| Crystal | Case | Theory | Remark | Result |
|---|---|---|---|---|
| an Al vacancy near the interface of SiO2 on the polar faces of Al0.25Ga0.75N | 5.9 Å into the Al0.25Ga0.75N from interface 1, the metal face, (0001), of Al0.25Ga0.75N against SiO2, at a site bonded to 4 N, Fermi level at the VBM of Al0.25Ga0.75N, against fcc Al | HSE06 hybrid DFT | one site in one model; not converged with the cell's size; an unsure charge correction; a hybrid's energy for a metal is a doubtful reference; not checked against measurements | formation energy (charge -2) 12.05 eV; formation energy (charge -3) 14.20 eV |
| O interstitial defect in the vicinity of the monoclinic ZrO2(001)/a-SiO2 interface | 2.4 Å into the monoclinic ZrO2 from interface 1, bonded to 1 O at charge +2, bonded to 1 Si + 1 Zr at charge -2, Fermi level at the VBM of monoclinic ZrO2, against O2 molecules | r2SCAN meta-GGA | one site in one model; includes a wider rearrangement of the stack; the defect moves or rebonds away from this site; not converged with the cell's size; its depth differs with its charge; not checked against measurements | formation energy (charge +2) -2.00 eV |
| incoming N atom adsorbed on Mo(110) with 4.5 N(CH3)2 per nm² already on the surface | periodic surface cell of 1.12 square nanometres | rev-vdW-DF2 | this method missed its lab check on clean surfaces | formation energy (against NH3(g) and H2(g)) -0.93 eV; change in adsorption energy from the clean surface (positive if weaker) 0.01 eV |
| CH2CH2CH2CH2CH ring adsorbed on Rh(100) | - | optB88-vdW//rev-vdW-DF2 | the same calculation in rev-vdW-DF2 missed its lab check; some starts fell apart, so it may be short-lived | formation energy (against CH4(g) and H2(g)) 3.19 eV |
| V_O near the Al2SiO5/GaN(0001) interface | 3.0 Å into the amorphous Al2SiO5 from interface 1, the Ga face, (0001), of GaN against Al2SiO5, at a site bonded to 1 Al + 1 Si, Fermi level at the VBM of GaN, against O2 molecules | r2SCAN meta-GGA | one site in one model; not checked against measurements | formation energy (charge +1) 4.75 eV; formation energy (charge 0) 5.79 eV |
| Al vacancy near the interface of pseudomorphic Al0.5Ga0.5N on GaN(0001) | 3.5 Å into the Al0.5Ga0.5N from interface 2, the N face, (000-1), of GaN against Al0.5Ga0.5N, at a site bonded to 4 N, Fermi level at the VBM of GaN, against fcc Al | HISS | one site in one model; a broken-symmetry spin state; a hybrid's energy for a metal is a doubtful reference; not checked against measurements | formation energy (charge +1) 8.77 eV |
| CCHCH2CHCCHCO(ads) on Pt(111) | - | rev-vdW-DF2 | this method missed its lab check | formation energy (against CH4(g), H2O(g) and H2(g)) 6.87 eV |
| single O vacancy near where noncrystalline Al2O3 meets the (11-20) face of ZnO | interface 1, 2.1 Å into a-Al2O3, site CN = 3 (Al), ε_F at VBM of ZnO, μ set by the O2 molecule | HSE06 hybrid DFT | one site in one model; not checked against measurements | formation energy (charge 0) 6.25 eV |
| CH3CCH2* on Al-terminated NiAl(100) | - | optB88-vdW//rev-vdW-DF2 | the same calculation in rev-vdW-DF2 missed its lab check | formation energy (against CH4(g) and H2(g)) 1.70 eV |
| SiBrCH3 adsorbed on Si-terminated Mo5Si3(110) | - | rev-vdW-DF2 | this method missed its lab check | formation energy (against CH4(g), SiH4(g), HBr(g) and H2(g)) -1.74 eV |
| interstitial Cl in amorphous InGaZnO4 | at a site where it rests at charge -1 as a chloride ion, with Cl bonded to Zn at 2.63 Å, In at 2.69 Å, Zn at 2.81 Å, In at 2.96 Å, Fermi level at the conduction band minimum, against ½Cl2 | HSE06 hybrid DFT | a learned potential made the glass; not checked against measurements; one site in one model | formation energy (charge -1) -0.79 eV |
| near-interface Si vacancy in SiO2/Si0.75Ge0.25(110) with the Si0.75Ge0.25 strained to match Si | 2.9 Å inside Si0.75Ge0.25 measured from interface 1, 2 Ge + 2 Si first neighbours, Fermi energy at the top of the Si0.75Ge0.25 valence band, μ_Si referenced to Si | r2SCAN meta-GGA | one site in one model; includes a wider rearrangement of the stack; its rebonding leaves an atom further out short of a bond; not converged with the cell's size; not checked against measurements | formation energy (charge +1) 3.18 eV; formation energy (charge 0) 2.84 eV |
| interstitial O in amorphous In-Ga-Zn oxide (In:Ga:Zn = 4:1:1) | at a site where it rests at charge 0 as a peroxide ion, with O bonded to In at 2.15 Å, In at 2.37 Å, and O bonded to In at 2.15 Å, In at 2.28 Å, In at 2.38 Å, Fermi level at the conduction band minimum, against ½O2 | HSE06 hybrid DFT | a learned potential made the glass; not checked against measurements, and a related check on crystals missed; one site in one model; includes a lasting rearrangement of the glass | formation energy (charge -2) -0.76 eV |
| substitutional N on the O site near the interface of Al2O3 on Al0.25Ga0.75N(0001) | 2.8 Å into the amorphous Al2O3 from interface 1, the Ga face, (0001), of Al0.25Ga0.75N against Al2O3, at a site bonded to 4 Al, Fermi level at the VBM of Al0.25Ga0.75N, against N2 molecules and O2 molecules | HSE06 hybrid DFT | one site in one model; includes a wider rearrangement of the stack; its depth differs with its charge; not checked against measurements | formation energy (charge +1) 3.38 eV |
| a C vacancy near the interface of SiO2 on 4H-SiC(1-100) | 0.2 Å into the 4H-SiC from interface 2, at a site bonded to 1 O + 3 Si, Fermi level at the VBM of 4H-SiC, against graphite | HSE06 hybrid DFT | one site in one model; the defect moves or rebonds away from this site; includes a wider rearrangement of the stack; not checked against measurements | formation energy (charge +1) -2.40 eV; formation energy (charge 0) -2.31 eV; formation energy (charge -1) 1.75 eV; formation energy (charge -2) 5.38 eV |
| O vacancy in the vicinity of the a-HfO2/a-La2O3 interface | in a-La2O3 4.9 Å from interface 1, at a site bound to 4 La, Fermi energy at the a-La2O3 valence-band edge, against the isolated O2 molecule | HSE06 hybrid DFT | one site in one model; not converged with the cell's size; not checked against measurements | formation energy (charge +1) 1.96 eV |
| CH2C adsorbed on Al/Rh-terminated RhAl(110) precovered with 4.9 AlCl per nm² | 1.01 nm² cell | RPBE//rev-vdW-DF2 | the same calculation in rev-vdW-DF2 missed its lab check on clean surfaces | formation energy (against CH4(g) and H2(g)) 3.72 eV; change in adsorption energy from the clean surface (positive if weaker) 0.36 eV |
| CH2CN on Al/Cu-terminated η2-CuAl(001) (axis setting b < c < a) | - | optB88-vdW//rev-vdW-DF2 | the same calculation in rev-vdW-DF2 missed its lab check | formation energy (against CH4(g), NH3(g) and H2(g)) 1.89 eV |
| an As vacancy near the interface of Al2O3 on In0.5Ga0.5As(110) | 7.1 Å into the In0.5Ga0.5As from interface 1, the upper (110) face of In0.5Ga0.5As against Al2O3, at a site bonded to 2 Ga + 2 In, Fermi level at the VBM of In0.5Ga0.5As, against grey As | HSE06 hybrid DFT | one site in one model; not checked against measurements | formation energy (charge +1) 2.15 eV; formation energy (charge 0) 2.89 eV; formation energy (charge -1) 3.34 eV |
| H interstitial near the interfaces of HfO2 on SiO2 on Si(110) | 0.1 Å into the Si from interface 1, the upper (110) face of Si against SiO2, bonded to 1 O at charge +1, bonded to 1 Si at charge -1, Fermi level at the VBM of Si, against H2 molecules | HSE06 hybrid DFT | one site in one model; its rebonding leaves an atom further out short of a bond; not checked against measurements | formation energy (charge 0) 1.19 eV |
| interstitial oxygen in amorphous indium gallium oxide (In:Ga = 1:5) | at a site where it rests at charge 0 as a peroxide ion, with O bonded to Ga at 1.86 Å, Ga at 2.35 Å, and O bonded to Ga at 2.04 Å, Ga at 2.19 Å, In at 2.32 Å, Fermi level at the conduction band minimum, against ½O2 | r2SCAN meta-GGA | a learned potential made the glass; not checked against measurements, and a related check on crystals missed; a single hole may be bound too weakly; one site in one model; includes a lasting rearrangement of the glass | formation energy (charge -1) -0.30 eV |
| an O vacancy in amorphous In-Ga-Zn oxide (In:Ga:Zn = 1:4:1) | mean over 3 sites with 1 In + 1 Ga + 1 Zn around the O site, Fermi level at the conduction band minimum, against ½O2 | HSE06 hybrid DFT | a learned potential made the glass; not checked against measurements | formation energy (charge +2) 4.29 eV |
| interstitial O in the near-interface region of the SiO2/GaN(1-100) system | 5.4 Å into the GaN from interface 1, bonded to 4 Ga at charge +2, bonded to 1 Ga + 1 N at charge 0, Fermi level at the VBM of GaN, against O2 molecules | HISS | one site in one model; not checked against measurements | formation energy (charge 0) 1.51 eV |
| SiHCl2 adsorbed on Si-terminated PtSi(011) (axes b < a < c) precovered with 3.8 CH3 per nm² | periodic surface cell of 1.58 square nanometres | rev-vdW-DF2 | this method missed its lab check on clean surfaces | formation energy (against HCl(g), SiH4(g) and H2(g)) -2.66 eV; change in adsorption energy from the clean surface (positive if weaker) -0.03 eV |
| SiH2CH3 on Si-terminated TaSi2(10-12) with 9.2 Cl atoms per nm² preadsorbed | periodic surface cell of 1.53 square nanometres | optB88-vdW//rev-vdW-DF2 | the same calculation in rev-vdW-DF2 missed its lab check on clean surfaces; the surface itself rearranges; the layer rearranges into a higher form than its reference, and a lower one may exist; an adsorbed state may be short-lived; the layer has a lower arrangement that the search missed; may include a further rebuilding of the surface; the layer is metastable | formation energy (against CH4(g), SiH4(g) and H2(g)) 0.74 eV; change in adsorption energy from the clean surface (positive if weaker) 1.36 eV |
| AlO adsorbed on Al/Ru-terminated RuAl(110) | - | RPBE//rev-vdW-DF2 | the same calculation in rev-vdW-DF2 missed its lab check | formation energy (against Al(s), H2O(g) and H2(g)) -0.85 eV |
| tin substituting for gallium near the interface of amorphous Al2O3 on amorphous InGaZnO4 | 0.4 Å into the amorphous InGaZnO4 from interface 2, at a site bonded to 5 O, Fermi level at the VBM of amorphous InGaZnO4, against grey Sn and α-Ga | r2SCAN meta-GGA | one site in one model; not checked against measurements | formation energy (charge +1) -0.92 eV |
| C(CH3)CH2CH2CHCH ring adsorbed on Ir(100) | - | optB88-vdW//rev-vdW-DF2 | the same calculation in rev-vdW-DF2 missed its lab check | formation energy (against CH4(g) and H2(g)) 3.69 eV |
| CCHCHCC adsorbed on Al/Co-terminated CoAl(110) precovered with 13.2 Al per nm² | 0.91 nm² cell | RPBE//rev-vdW-DF2 | the same calculation in rev-vdW-DF2 missed its lab check on clean surfaces | formation energy (against CH4(g) and H2(g)) 8.05 eV |
| CH2C(CH2)N adsorbed on HfN(100) exposing both Hf and N atoms | - | r2SCAN+rVV10//rev-vdW-DF2 | the same calculation in rev-vdW-DF2 missed its lab check | formation energy (against CH4(g), NH3(g) and H2(g)) 2.01 eV |
| W on Si's site near the interface of Si4O5N2 on Si(001) | 1.4 Å into the amorphous Si4O5N2 from interface 2, at a site bonded to 1 N + 3 O, Fermi level at the VBM of Si, against bcc W and Si | HISS | one site in one model; includes a wider rearrangement of the stack; its rebonding leaves an atom further out short of a bond; a hybrid's energy for a metal is a doubtful reference; not checked against measurements | formation energy (charge -1) 6.57 eV; formation energy (charge -2) 8.28 eV |
| interstitial In atom in the vicinity of the a-Al2O3/a-InGaZn4O7 interface | 4.6 Å into the amorphous Al2O3 from interface 1, bonded to 5 O at charge +3, bonded to 1 Al + 3 O at charge +1, Fermi level at the VBM of amorphous InGaZn4O7, against tetragonal In | HISS | one site in one model; includes a wider rearrangement of the stack; not converged with the cell's size; a hybrid's energy for a metal is a doubtful reference; not checked against measurements | formation energy (charge +3) -8.31 eV |